Within DFT-r2SCAN, ZrIrZn (Pnma) is found to have a net spin moment of 0.0 μB per atom.
LaAcTh4 (P3m1) was studied in r²SCAN+rVV10, where its atomic volume equals 34 Å^3/atom.
Y5CuPb3 (P63/mcm) was studied in DFT-PBE, where its ΔHf equals -0.5 eV atom⁻¹.
Within DFT-PBEsol, LiMgPtSb (F-43m) (compare: mixture) is found to have a band gap calculated with the PBEsol functional of 0.00 eV.
Within DFT-r2SCAN, K3InV2O8 (P-3m1) is found to have a density ρ of 3.54 g/cm3, an energy above the convex hull of competing phases of -19 meV atom⁻¹ and a cohesive energy of 5.05 eV atom⁻¹.
Within DFT-r2SCAN, Zr2Pt2GaAs (I-42d) is found to have a calculated energy gap of 1.2 eV.
Co3BeSi2 (P-3m1) was studied in DFT-PBE, where its atomic volume equals 10 Å^3/atom.
the C dopant in Al12Ga33In3N48 was studied in our DFT code (r²SCAN, Freysoldt), where its ε(+/−) depth equals -0.166 eV, its correlation energy (U) equals 0.562 eV and its photoionization energy equals 0.827 eV.
TiMnAs (P-62m) was studied in DFT-r2SCAN, where its ΔHf equals -0.7 eV atom⁻¹.
Within DD-r²SCANH, ordered Na0.5Li0.5ScO2 (R-3m) is found to have a calculated energy gap of 7.1 eV.
Within r²SCAN+rVV10, LaTeCl (P4/nmm) is found to have a net spin moment of 0.0 μB per atom.
As measured, NdNiAl (Fe2P type, P-62m) has a saturation moment per atom of 0.533 μB (printed per rare-earth atom). Within DFT-r2SCAN, NdNiAl (Pnma) (remark: 4f moments left out) is found to have a net spin moment of 0.0 μB per atom.
Within DFT-r2SCAN, Ge in Si(001) at +3.5% strain under As at Δμ = −0.32 eV is found to have an E_surf of 0.873 J/m^2, a clearing potential Δμ_clear of -0.881 eV, a mean surface stress ⟨f⟩ of 2.00 N/m and a phase-boundary distance of 0.48 eV.
Li-doped Cu2O (10^17 cm⁻³) grown at 630 °C with an anion share of 0 was studied in VASP (PBEsol with hybrid band edges), where its log10 of the compensating charge density in e/cm³ equals 17.49 and its supersaturation in energy terms equals -0.680 eV.
Within VASP (PBEsol with hybrid band edges), MoSe2, doped with 10^15.3 cm⁻³ Nb, grown at 675 °C with anion share 0.6 and 10^−0.5 bar of hydrogen, annealed at 650 °C (remark: in holes, at the solubility limit) is found to have a log₁₀(doping limit/cm⁻³) of 20.66.
Within DFT-r2SCAN, UWB4 (Cmmm) is found to have a maximum atomic magnetic moment μ_max of 1.58 μ_B, a magnetization of 0.00 T, a magnitude of the spin polarization at the Fermi level of 0.0 % and an energy by which FM order is favored over the best competing order of -25 meV per magnetic atom.
Within DFT-PBEsol, SmFe2B2 (Fddd) is found to have a density ρ of 7.74 g/cm3 and a total DOS at the Fermi energy of 0.84 per eV per atom.
the KPdAs (001) surface (P4/nmm) was studied in r²SCAN+rVV10, where its work function φ equals 1.9 eV.
Sr3GeO5 (P4/ncc) was studied in DFT-r2SCAN, where its density ρ equals 4.96 g/cm3, its energy above the convex hull of competing phases equals 6 meV atom⁻¹ and its cohesive energy equals 5.40 eV atom⁻¹.
Within a calculation of the electrons' pair interaction (RPA screening on LDA's bands, with Morel-Anderson retardation), ZrNi2Si2 (I4/mmm) is found to have a renormalized Coulomb parameter μ* at a phonon frequency of 25 meV of 0.11.
the cation-first In2PAs/AlGa3Sb4 interface with AlGa3Sb4 under +0% strain was studied in HSE06 with PBE spin-orbit shift and PBE potential alignment (remark: positive if it keeps its carrier in the second material), where its VB offset equals 0.509 eV and its ΔEc equals -0.782 eV.
the Ba3Rh4Pb4 (001) surface (I4/mmm) was studied in DFT-PBE, where its work function φ equals 1.8 eV.
W2TcSn (Fm-3m) was studied in r²SCAN+rVV10, where its maximum atomic magnetic moment μ_max equals 0.96 μ_B, its magnetization equals 0.00 T, its magnitude of the spin polarization at the Fermi level equals 0.0 % and its energy by which FM order is favored over the best competing order equals -1 meV per magnetic atom.
Mg3Zn4Ge4TeO18 (P3) was studied in DFT-r2SCAN, where its net spin moment equals 0.0 μB per atom.